DFT results

LDA predicts that AlGa3N3P in P3m1, No. 156 has an atomic volume of 12.7 Å³ per atom.